Relaxed structures from a DFT study of Ru on Si's site at the perfect 60° dislocation in Si (Fd-3m)

They can include metastable forms and reference structures, such as a clean host or a free molecule. Learned potentials proposed many of the starting structures, and made any amorphous part.

The defect in the dipole's cell (RuSi575, charge +2), relaxed in r2SCAN:
576
Lattice="18.2425 -18.9558 -1.0481 21.6862 18.9558 0.6063 0 0 15.3992" pbc="T T T"
Si 23.893 -0.382 -0.18
Si 26.075 0.443 -0.175
Si 17.63 -2.757 -0.067
Si 19.817 -16.204 0.009
Si 22.103 -15.402 0.02
Si 20.059 -6.714 0.046
Si 22.273 -5.914 0.046
Si 15.476 -3.593 0
Si 22.121 -3.545 -0.038
Si 24.337 -2.725 -0.017
Si 15.469 -15.432 0.061
Si 15.637 -13.08 0.131
Si 22.275 -13.032 0.069
Si 24.549 -12.266 0.109
Si 17.844 -12.25 0.085
Si 17.897 -9.887 0.103
Si 24.599 -9.869 0.106
Si 20.109 -9.08 0.078
Si 13.504 -6.827 0.141
Si 26.85 -6.637 0.118
Si 15.647 -5.945 0.08
Si 29.097 -3.282 0.13
Si 11.297 -3.174 0.139
Si 13.549 -9.144 0.17
Si 26.854 -9.066 0.165
Si 29.098 -5.741 0.183
Si 11.351 -9.876 0.34
Si 10.89 -0.925 0.327
Si 31.518 -2.602 0.371
Si 32.111 -0.259 0.439
Si 9.13 -6.146 0.474
Si 38.777 -0.424 0.515
Si 34.426 0.418 0.525
Si 6.916 -6.797 0.597
Si 9.144 -3.86 0.59
Si 34.933 2.74 0.723
Si 4.993 -2.747 0.754
Si 30.846 3.877 0.889
Si 33.043 6.778 0.877
Si 5.43 -0.411 0.968
Si 7.704 0.313 1.037
Si 1.131 0.408 0.973
Si 30.828 6.15 1.015
Si 8.398 2.622 1.132
Si 28.607 9.851 1.123
Si 28.736 3.075 1.223
Si 10.841 3.294 1.34
Si 10.841 5.747 1.295
Si 26.483 6.719 1.259
Si 13.087 9.064 1.315
Si 26.426 9.064 1.266
Si 24.308 13.057 1.34
Si 29.186 0.714 1.382
Si 17.677 5.914 1.431
Si 24.304 5.927 1.383
Si 13.095 6.638 1.359
Si 19.89 6.708 1.426
Si 19.838 9.073 1.397
Si 15.342 9.867 1.374
Si 22.051 9.873 1.368
Si 22.098 12.234 1.392
Si 15.387 12.264 1.374
Si 17.661 13.025 1.413
Si 24.462 15.411 1.42
Si 15.622 2.728 1.494
Si 22.29 2.739 1.547
Si 17.833 3.548 1.513
Si 24.431 3.58 1.496
Si 17.822 15.395 1.465
Si 20.11 16.187 1.476
Si 13.976 -0.452 1.67
Si 20.551 -0.413 1.719
Si 16.117 0.391 1.66
Si 22.735 0.401 1.724
Si 27.198 -0.342 1.83
Si 18.749 -15.404 1.943
Si 18.759 -3.564 1.874
Si 25.545 -3.508 1.944
Si 14.376 -2.802 1.917
Si 20.947 -2.76 1.864
Si 16.511 -16.24 1.967
Si 18.93 -13.041 2
Si 21.169 -12.239 1.994
Si 21.223 -9.869 2.004
Si 16.804 -9.094 2.033
Si 23.461 -9.081 2.021
Si 16.744 -6.74 2.006
Si 23.423 -6.701 1.983
Si 18.93 -5.925 1.962
Si 25.658 -5.89 2.023
Si 12.361 -3.904 2.045
Si 27.794 -2.649 2.018
Si 14.588 -12.257 2.066
Si 14.62 -9.92 2.093
Si 27.976 -9.916 2.109
Si 30.229 -6.612 2.133
Si 12.438 -6.186 2.117
Si 32.517 -5.872 2.247
Si 10.241 -9.164 2.299
Si 32.636 -3.483 2.287
Si 10.232 -6.864 2.364
Si 34.979 -2.757 2.352
Si 35.463 -0.421 2.436
Si 31.276 0.697 2.43
Si 5.869 -5.97 2.542
Si 8.127 -2.95 2.547
Si 37.742 0.38 2.453
Si 5.941 -3.643 2.65
Si 33.979 3.623 2.678
Si 10.843 -0.891 2.773
Si 31.775 2.961 2.771
Si 34.071 5.95 2.778
Si 2.18 -0.4 2.899
Si 4.468 0.405 2.934
Si 8.564 -0.666 2.958
Si 4.95 2.743 2.994
Si 29.723 6.829 2.972
Si 29.699 9.13 3.033
Si 7.297 3.468 3.058
Si 7.421 5.86 3.091
Si 27.586 5.954 3.173
Si 9.71 6.604 3.196
Si 11.964 9.909 3.22
Si 25.328 9.892 3.186
Si 25.356 12.23 3.241
Si 12.148 2.628 3.32
Si 27.674 3.598 3.274
Si 14.285 5.88 3.305
Si 16.52 6.694 3.343
Si 23.199 6.724 3.306
Si 16.481 9.075 3.308
Si 23.141 9.077 3.285
Si 18.721 9.861 3.321
Si 18.771 12.231 3.335
Si 21.013 13.027 3.326
Si 25.553 2.758 3.408
Si 14.396 3.497 3.383
Si 21.167 3.554 3.449
Si 21.01 5.915 3.355
Si 21.187 15.39 3.391
Si 23.432 16.215 3.369
Si 12.691 0.31 3.499
Si 18.985 2.748 3.464
Si 17.225 -0.42 3.625
Si 19.393 0.401 3.617
Si 23.905 -0.411 3.688
Si 26.07 0.455 3.725
Si 15.487 -3.598 3.844
Si 22.106 -3.56 3.813
Si 17.637 -2.763 3.788
Si 24.324 -2.754 3.839
Si 19.817 -16.202 3.859
Si 15.473 -15.434 3.905
Si 22.099 -15.397 3.869
Si 22.273 -13.03 3.919
Si 17.847 -12.254 3.935
Si 20.106 -9.086 3.927
Si 20.052 -6.72 3.893
Si 15.646 -5.953 3.935
Si 22.266 -5.927 3.895
Si 11.219 -2.991 3.851
Si 15.639 -13.078 3.974
Si 24.546 -12.266 3.957
Si 17.895 -9.891 3.952
Si 24.595 -9.873 3.955
Si 13.55 -9.18 4.049
Si 26.851 -9.076 4.016
Si 13.516 -6.869 4.045
Si 26.842 -6.653 3.973
Si 29.096 -5.772 4.039
Si 29.089 -3.327 3.998
Si 11.343 -9.903 4.194
Si 31.517 -2.66 4.214
Si 9.139 -6.094 4.313
Si 32.133 -0.344 4.32
Si 6.924 -6.757 4.441
Si 9.137 -3.797 4.415
Si 38.785 -0.43 4.37
Si 34.442 0.4 4.371
Si 5.014 -2.749 4.619
Si 34.935 2.731 4.573
Si 33.023 6.746 4.732
Si 1.117 0.412 4.817
Si 30.802 3.787 4.762
Si 5.524 -0.422 4.859
Si 30.809 6.082 4.86
Si 7.87 0.293 4.975
Si 8.429 2.628 4.993
Si 28.603 9.892 4.973
Si 10.847 5.752 5.149
Si 26.448 6.807 5.064
Si 26.409 9.128 5.09
Si 10.856 3.301 5.199
Si 24.304 5.93 5.223
Si 13.099 6.64 5.21
Si 13.089 9.065 5.165
Si 19.837 9.075 5.248
Si 15.345 9.864 5.226
Si 22.051 9.877 5.218
Si 22.098 12.239 5.244
Si 15.391 12.257 5.228
Si 24.314 13.048 5.191
Si 15.607 2.728 5.343
Si 28.725 2.934 5.268
Si 24.458 3.576 5.322
Si 17.673 5.913 5.282
Si 19.889 6.708 5.276
Si 17.664 13.018 5.264
Si 17.831 15.386 5.318
Si 24.475 15.408 5.278
Si 20.112 16.182 5.326
Si 22.304 2.744 5.377
Si 17.823 3.543 5.366
Si 13.844 -0.497 5.493
Si 16.014 0.38 5.494
Si 20.543 -0.416 5.558
Si 22.708 0.401 5.554
Si 18.758 -3.569 5.729
Si 20.944 -2.763 5.716
Si 27.245 -0.341 5.695
Si 16.514 -16.238 5.816
Si 18.753 -15.407 5.795
Si 21.169 -12.243 5.848
Si 23.418 -6.707 5.836
Si 18.934 -5.929 5.814
Si 12.289 -3.734 5.807
Si 25.538 -3.516 5.799
Si 14.379 -2.805 5.755
Si 18.93 -13.045 5.853
Si 14.6 -12.274 5.919
Si 21.22 -9.873 5.856
Si 16.807 -9.095 5.884
Si 23.459 -9.087 5.873
Si 16.75 -6.739 5.858
Si 12.391 -6.058 5.932
Si 25.653 -5.897 5.877
Si 27.788 -2.655 5.868
Si 14.635 -9.947 5.953
Si 27.976 -9.917 5.962
Si 30.231 -6.62 5.993
Si 10.245 -9.141 6.138
Si 32.52 -5.88 6.102
Si 32.642 -3.493 6.148
Si 10.225 -6.84 6.202
Si 34.985 -2.764 6.202
Si 35.475 -0.43 6.294
Si 37.751 0.379 6.307
Si 31.378 0.643 6.285
Si 5.884 -5.956 6.399
Si 8.188 -2.947 6.421
Si 29.096 0.862 6.398
Si 5.984 -3.627 6.514
Si 34.001 3.626 6.531
Si 31.816 2.934 6.628
Si 34.081 5.951 6.628
Si 2.147 -0.399 6.738
Si 4.421 0.414 6.749
Si 4.944 2.746 6.838
Si 29.712 6.851 6.8
Si 8.765 -0.72 6.915
Si 7.294 3.48 6.9
Si 7.418 5.867 6.938
Si 29.705 9.15 6.867
Si 27.508 6.159 7.011
Si 9.708 6.606 7.046
Si 25.334 9.893 7.049
Si 27.573 3.878 7.051
Si 23.145 9.08 7.133
Si 11.965 9.904 7.074
Si 25.368 12.234 7.098
Si 12.151 2.599 7.18
Si 25.561 2.78 7.249
Si 14.393 3.488 7.238
Si 14.284 5.874 7.158
Si 21.016 5.914 7.204
Si 16.519 6.692 7.196
Si 23.204 6.725 7.152
Si 16.479 9.075 7.162
Si 18.719 9.861 7.174
Si 18.768 12.232 7.191
Si 21.009 13.026 7.18
Si 21.177 15.389 7.246
Si 23.417 16.214 7.214
Si 18.995 2.748 7.308
Si 21.184 3.553 7.291
Si 17.218 -0.415 7.444
Si 12.755 0.286 7.423
Si 23.819 -0.407 7.518
Si 19.396 0.4 7.454
Si 25.959 0.432 7.51
Si 17.628 -2.757 7.634
Si 19.816 -16.208 7.716
Si 22.102 -15.406 7.725
Si 20.051 -6.721 7.747
Si 22.264 -5.926 7.747
Si 15.475 -3.593 7.7
Si 22.105 -3.56 7.664
Si 24.315 -2.743 7.687
Si 15.484 -15.437 7.76
Si 15.642 -13.084 7.832
Si 22.274 -13.036 7.772
Si 17.846 -12.253 7.786
Si 24.548 -12.271 7.812
Si 17.894 -9.891 7.804
Si 24.596 -9.876 7.808
Si 20.105 -9.086 7.779
Si 13.503 -6.828 7.84
Si 26.844 -6.65 7.825
Si 15.647 -5.946 7.78
Si 29.092 -3.312 7.849
Si 11.299 -3.169 7.837
Si 13.547 -9.146 7.869
Si 26.852 -9.075 7.869
Si 29.097 -5.763 7.892
Si 11.347 -9.877 8.036
Si 10.891 -0.921 8.026
Si 31.53 -2.643 8.066
Si 9.132 -6.137 8.174
Si 32.207 -0.337 8.213
Si 34.482 0.391 8.247
Si 6.916 -6.781 8.297
Si 9.146 -3.853 8.289
Si 38.762 -0.424 8.25
Si 34.955 2.724 8.421
Si 4.992 -2.748 8.456
Si 30.801 3.85 8.572
Si 33.034 6.775 8.57
Si 5.427 -0.411 8.669
Si 7.703 0.313 8.737
Si 1.122 0.405 8.69
Si 30.82 6.132 8.685
Si 29.038 0.921 8.843
Si 8.396 2.622 8.833
Si 28.599 9.871 8.824
Si 28.638 3.173 8.953
Si 10.84 3.293 9.041
Si 10.841 5.747 8.996
Si 26.434 6.823 8.979
Si 13.089 9.061 9.018
Si 26.4 9.137 8.979
Si 24.309 13.052 9.038
Si 17.679 5.915 9.131
Si 24.295 5.933 9.08
Si 13.096 6.636 9.06
Si 19.894 6.708 9.125
Si 19.839 9.074 9.097
Si 15.344 9.867 9.082
Si 22.053 9.873 9.068
Si 22.099 12.234 9.093
Si 15.387 12.265 9.091
Si 17.662 13.025 9.122
Si 24.461 15.408 9.119
Si 15.624 2.729 9.195
Si 22.307 2.746 9.232
Si 17.836 3.548 9.214
Si 24.459 3.582 9.164
Si 17.821 15.396 9.186
Si 20.107 16.187 9.186
Si 13.977 -0.45 9.372
Si 20.539 -0.41 9.425
Si 16.119 0.393 9.364
Si 22.718 0.406 9.433
Si 27.179 -0.292 9.452
Si 18.744 -15.406 9.648
Si 18.757 -3.564 9.576
Si 25.547 -3.493 9.644
Si 14.378 -2.8 9.618
Si 20.944 -2.757 9.567
Si 16.503 -16.242 9.678
Si 18.928 -13.043 9.704
Si 21.167 -12.239 9.696
Si 21.223 -9.869 9.705
Si 16.802 -9.096 9.733
Si 23.461 -9.078 9.722
Si 16.743 -6.741 9.707
Si 23.424 -6.697 9.684
Si 18.929 -5.925 9.664
Si 25.658 -5.879 9.724
Si 12.363 -3.901 9.744
Si 27.788 -2.604 9.705
Si 14.584 -12.261 9.761
Si 14.618 -9.923 9.791
Si 27.975 -9.917 9.814
Si 30.228 -6.617 9.844
Si 12.44 -6.183 9.816
Si 10.244 -9.156 9.995
Si 32.511 -5.861 9.964
Si 32.614 -3.466 10.022
Si 31.126 0.702 10.025
Si 10.235 -6.858 10.062
Si 34.96 -2.75 10.068
Si 5.869 -5.967 10.246
Si 8.128 -2.948 10.247
Si 35.399 -0.409 10.218
Si 37.701 0.381 10.192
Si 5.942 -3.641 10.352
Si 31.78 2.926 10.42
Si 33.976 3.614 10.353
Si 10.845 -0.89 10.472
Si 34.067 5.943 10.464
Si 2.182 -0.404 10.607
Si 4.47 0.404 10.639
Si 29.724 6.84 10.648
Si 8.566 -0.665 10.658
Si 4.95 2.742 10.697
Si 29.704 9.139 10.721
Si 7.297 3.467 10.761
Si 7.42 5.859 10.794
Si 27.552 6.076 10.881
Si 9.709 6.603 10.898
Si 11.964 9.905 10.923
Si 25.318 9.917 10.911
Si 12.149 2.628 11.021
Si 27.635 3.759 10.957
Si 14.287 5.879 11.006
Si 16.523 6.693 11.045
Si 23.199 6.72 11.01
Si 16.483 9.074 11.013
Si 23.141 9.076 10.989
Si 18.723 9.859 11.024
Si 18.773 12.23 11.041
Si 25.351 12.247 10.954
Si 21.015 13.025 11.03
Si 25.564 2.787 11.093
Si 14.398 3.497 11.084
Si 21.184 3.555 11.143
Si 21.011 5.915 11.058
Si 21.188 15.388 11.097
Si 23.434 16.21 11.073
Si 12.691 0.31 11.2
Si 18.997 2.748 11.162
Si 17.229 -0.418 11.331
Si 19.398 0.402 11.328
Si 23.935 -0.379 11.375
Si 26.108 0.487 11.386
Si 15.486 -3.598 11.545
Si 22.118 -3.544 11.512
Si 17.638 -2.763 11.491
Si 24.334 -2.723 11.537
Si 19.815 -16.202 11.562
Si 15.445 -15.437 11.605
Si 22.098 -15.396 11.571
Si 22.273 -13.028 11.62
Si 17.839 -12.254 11.634
Si 20.107 -9.082 11.627
Si 20.058 -6.714 11.594
Si 15.645 -5.954 11.636
Si 22.272 -5.913 11.595
Si 11.22 -2.991 11.551
Si 15.627 -13.08 11.674
Si 24.546 -12.263 11.658
Si 17.894 -9.89 11.652
Si 24.596 -9.869 11.656
Si 13.547 -9.183 11.747
Si 26.85 -9.069 11.718
Si 13.514 -6.871 11.744
Si 26.842 -6.642 11.673
Si 29.088 -5.758 11.736
Si 29.077 -3.313 11.688
Si 11.34 -9.909 11.888
Si 31.457 -2.592 11.923
Si 9.141 -6.095 12.013
Si 6.928 -6.762 12.142
Si 9.138 -3.798 12.115
Si 38.78 -0.428 12.082
Si 31.794 -0.206 12.12
Si 34.24 0.433 12.113
Si 5.018 -2.75 12.322
Si 34.897 2.732 12.272
Si 30.847 3.774 12.412
Si 33.022 6.738 12.421
Si 1.115 0.412 12.522
Si 30.808 6.073 12.525
Si 5.532 -0.423 12.559
Si 7.876 0.292 12.675
Si 8.432 2.628 12.694
Si 28.609 9.884 12.672
Si 28.772 2.869 12.772
Si 10.848 5.751 12.85
Si 26.443 6.83 12.794
Si 26.408 9.147 12.816
Si 10.857 3.301 12.899
Si 24.307 5.93 12.932
Si 13.099 6.639 12.911
Si 13.089 9.064 12.867
Si 15.344 9.866 12.928
Si 22.053 9.873 12.921
Si 22.101 12.235 12.946
Si 15.388 12.262 12.934
Si 24.314 13.051 12.905
Si 15.612 2.727 13.042
Si 24.47 3.575 13.016
Si 17.674 5.909 12.983
Si 19.89 6.705 12.979
Si 19.838 9.071 12.95
Si 17.663 13.021 12.967
Si 17.822 15.389 13.025
Si 24.478 15.409 12.985
Si 20.107 16.183 13.028
Si 22.314 2.751 13.081
Si 17.83 3.54 13.064
Si 13.843 -0.498 13.194
Si 16.013 0.379 13.197
Si 20.573 -0.408 13.264
Si 22.746 0.413 13.256
Si 18.765 -3.565 13.429
Si 20.952 -2.756 13.416
Si 27.387 -0.142 13.356
Si 16.497 -16.235 13.513
Si 18.742 -15.404 13.493
Si 21.17 -12.234 13.546
Si 23.439 -6.676 13.534
Si 18.938 -5.924 13.514
Si 12.288 -3.737 13.507
Si 25.583 -3.438 13.49
Si 14.377 -2.807 13.455
Si 27.835 -2.518 13.542
Si 18.928 -13.04 13.551
Si 14.592 -12.271 13.619
Si 21.228 -9.861 13.554
Si 16.807 -9.092 13.583
Si 23.469 -9.065 13.572
Si 16.752 -6.736 13.557
Si 12.389 -6.063 13.632
Si 25.676 -5.842 13.574
Si 14.635 -9.945 13.652
Si 27.976 -9.913 13.66
Si 30.227 -6.609 13.687
Si 10.246 -9.152 13.836
Si 32.511 -5.854 13.797
Si 32.613 -3.457 13.838
Si 10.223 -6.849 13.901
Si 34.963 -2.746 13.898
Si 35.407 -0.402 13.971
Si 37.713 0.386 13.997
Si 5.886 -5.964 14.101
Si 8.189 -2.949 14.121
Si 30.849 0.8 14.146
Si 5.986 -3.633 14.215
Si 33.976 3.63 14.228
Si 31.783 2.947 14.339
Si 34.072 5.951 14.326
Si 2.161 -0.398 14.431
Si 4.431 0.416 14.445
Si 4.949 2.748 14.536
Si 29.751 6.823 14.491
Si 8.766 -0.723 14.616
Ru 28.574 1.446 14.586
Si 7.296 3.482 14.599
Si 7.42 5.869 14.637
Si 29.708 9.129 14.563
Si 27.578 3.735 14.743
Si 27.575 6.061 14.662
Si 9.709 6.609 14.745
Si 23.147 9.076 14.838
Si 11.964 9.912 14.771
Si 25.338 9.888 14.771
Si 25.371 12.23 14.811
Si 12.151 2.597 14.879
Si 14.393 3.486 14.936
Si 14.283 5.872 14.857
Si 21.016 5.912 14.908
Si 16.518 6.689 14.894
Si 23.205 6.722 14.858
Si 16.479 9.07 14.86
Si 18.718 9.858 14.873
Si 18.769 12.228 14.888
Si 21.009 13.024 14.878
Si 21.18 15.386 14.941
Si 23.419 16.217 14.914
Si 18.998 2.747 15.009
Si 25.52 2.778 14.987
Si 21.186 3.552 14.994
Si 17.224 -0.415 15.143
Si 12.752 0.283 15.122
Si 19.404 0.4 15.152
